Calculated properties

1. Sn2KCl5 (I4/mcm): LAK calculated max. energy gap near EF 3.484 eV, calculated energy separation between the highest filled and lowest empty states 3.484 eV
2. SnSeO4 (Pnma), In-on-Sn substitution, substituted fraction x = 1/4: HSEsol (remark: doubtful) calculated max. energy gap near EF 1.296 eV
3. Pb6S5Se (C2/m), (100) face, thickness t = 19.2 Å: RPBE EA 3.8 eV
4. PtNi (R-3m), (10-10) face, thickness t = 5.4 Å: PBEsol average nearest-neighbor distance 2.498 angstrom, distance between the top and bottom atomic planes of the slab 4.570 angstrom, shortest interatomic distance 2.426 angstrom
5. Bi3SbTe6, neutral vacant Te site (site 5 of 6) in a sheet, 20-atom supercell: PBE (remark: doubtful) IP 4.8 eV
6. Al4Sr (I4/mmm), (100) face, thickness t = 13.2 Å: r2SCAN γ_surf 0.8 J/m2
7. GaInSSe (Cm), sheet, 1 layer thick: PBE0@PBE calculated bandgap energy 3.4 eV
8. cristobalite SiO2 (P41212), (100) face, thickness t = 4.9 Å: LDA EA 3.1 eV [measured: SiO2 (amorphous): electron affinity 0.9 eV (298 K)]
9. Al2BP3 (I-4m2), (100) face, thickness t = 7.2 Å: HSE06@PBE IP 5.5 eV
10. Pt4GeSi3 (Pmc21), neutral Si-on-Ge antisite, 32-atom cell, from the pure elements: SevenNet-0 (machine-learned potential) defect formation enthalpy ΔHf -0.3 eV
11. NbVSe4 (Cmmm), (100) face, thickness t = 8.7 Å: LDA (remark: doubtful) net magnetic moment μ 0.2 μB/atom
12. L21 FeCo2Ge, (110) face, thickness t = 6.0 Å: LDA work function Φ 4.9 eV
13. Zn3CdCl8 (R-3m): GLLB-SC (remark: doubtful) directionally averaged hole effective mass (harmonic mean) 1.619 m0
14. Th4CdCu (I422): LDA near-Fermi-level density of states (DOS, window half-width ≈ 0.4 eV) 1.229 states/eV per atom
15. Mo2SSe2Te (P21/m), sheet, 1 layer thick: r2SCAN+D3(BJ) (remark: doubtful) EA 3.8 eV
16. ZnGePAs (R3m), (11-20) face, thickness t = 8.0 Å: PBE IP 4.9 eV